Calculations on Fr2Pt2Br3Cl3 (R-3m) with PET-MAD-S 1.6 (machine-learned potential) yield an elastic stiffness coefficient c44 of 27.59 GPa, a VRH Poisson's ratio of 0.303, a longitudinal wave speed cL in a polycrystal of 3.517 km/s, a transverse elastic wave velocity in the polycrystal of 1.870 km/s and a Debye temperature (elastic) of 205.0 K.
With SevenNet-l3i5 (machine-learned potential), we obtain for ScPt6Zn (P4/mmm) an elastic stiffness coefficient c44 of 77.39 GPa, a VRH Poisson's ratio of 0.355, a longitudinal wave speed cL in a polycrystal of 4.141 km/s, a transverse elastic wave velocity in the polycrystal of 1.961 km/s and a Debye temperature (elastic) of 262.1 K.
With PET-OMat-S (machine-learned potential), we obtain for Al2CS (P-4m2) an elastic stiffness coefficient c44 of 78.73 GPa, a VRH Poisson's ratio of 0.250, a longitudinal wave speed cL in a polycrystal of 8.742 km/s, a transverse elastic wave velocity in the polycrystal of 5.047 km/s and a Debye temperature (elastic) of 669.5 K.
Calculations on Pt2CuAl4 (I4/mmm) with PET-OMat-S (machine-learned potential) yield an elastic stiffness coefficient c44 of 25.40 GPa, a VRH Poisson's ratio of 0.352, a longitudinal wave speed cL in a polycrystal of 4.336 km/s, a transverse elastic wave velocity in the polycrystal of 2.072 km/s and a Debye temperature (elastic) of 280.4 K.